Calculated properties

crystal & space group & system & theory & remark & out-of-plane (c-axis) ρλ product [10⁻¹⁶ Ω m²] \\
\hline
SrSnC & #129 & lattice fixed to that of SrSnN & r2SCAN meta-GGA & - & 32.34 \\
YAu2Ga3 & P6/mmm & - & r2SCAN meta-GGA & - & 13.80 \\
SrPdSi & #194 & - & r2SCAN meta-GGA & doubtful & 53.44 \\
ZrTa$_{2}$W$_{3}$ & #123 & - & r2SCAN meta-GGA & - & 12.53 \\
La$_{2}$Zn$_{2}$GeSn & #187 & - & r2SCAN meta-GGA & - & 23.85 \\
ZnTi & #187 & - & r2SCAN meta-GGA & - & 54.57 \\
BaPdInSi2 & I4mm & - & r2SCAN meta-GGA & - & 19.81 \\
LuPtGe$_{3}$ & #107 & - & GGA-PBEsol & - & 30.19 \\